Simulation summary

formula  space group  theory  result
RhPt4In  C2/m  r2SCAN  shear modulus 68.8 GPa; Young's modulus 188 GPa; Poisson ratio 0.37; density 17.6 g/cm³; hydrostatic bulk modulus 234 GPa; universal anisotropy index 0.46
Y2Co5B4  Fmmm  r2SCAN  net magnetic moment 0.0 μB per atom